Simulation summary

With DFT-PBEsol, we obtain for Sc4AlGa3 in Cm a frequency of the lowest Γ-point optical mode (negative values denote imaginary frequencies) of 25.06 cm⁻¹.
With rVV10, we obtain for W2OF8 in C2/m (+3.6% biaxial strain in the (001) plane) a frequency of the lowest Γ-point optical mode (negative values denote imaginary frequencies) of 24.13 cm⁻¹.
With PBE0, we obtain for CsCl2 in C2/m a frequency of the lowest Γ-point optical mode (negative values denote imaginary frequencies) of 22.69 cm⁻¹.
Calculations on Mg2Zr3 in R-3m with vdW-DF-C09 yield a frequency of the lowest Γ-point optical mode (negative values denote imaginary frequencies) of 96.59 cm⁻¹.
Calculations on CdSbP in C2 (+1.5% uniaxial strain along [100], other dimensions held) with B3LYP yield a frequency of the lowest Γ-point optical mode (negative values denote imaginary frequencies) of 47.61 cm⁻¹.
With DFT-PBEsol, we obtain for CSi2 in C2/m a frequency of the lowest Γ-point optical mode (negative values denote imaginary frequencies) of 173.1 cm⁻¹.
With rev-vdW-DF2, we obtain for PdIn in P63/mmc a frequency of the lowest Γ-point optical mode (negative values denote imaginary frequencies) of 124.9 cm⁻¹.
With DFT-PBEsol, we obtain for BaLaKF6 in P-6 (on the lattice of KLaPbF6) a frequency of the lowest Γ-point optical mode (negative values denote imaginary frequencies) of 33.23 cm⁻¹.
Calculations on Zn3Be2S2Te3 in R3m with DFT-r2SCAN yield a frequency of the lowest Γ-point optical mode (negative values denote imaginary frequencies) of 36.27 cm⁻¹.
With DFT-PBEsol, we obtain for ZrGe in Cmcm (+3% biaxial strain in the (001) plane, other dimensions held) a frequency of the lowest Γ-point optical mode (negative values denote imaginary frequencies) of 87.79 cm⁻¹.
Calculations on Hf2N2Se in P63/mmc (-0.75% biaxial strain in the (0001) plane) with DFT-r2SCAN yield a frequency of the lowest Γ-point optical mode (negative values denote imaginary frequencies) of 51.72 cm⁻¹.
Calculations on Zr4Si2CN in P-3m1 (-2.25% biaxial strain in the (0001) plane, other dimensions held) with DFT-PBEsol yield a frequency of the lowest Γ-point optical mode (negative values denote imaginary frequencies) of 91.85 cm⁻¹.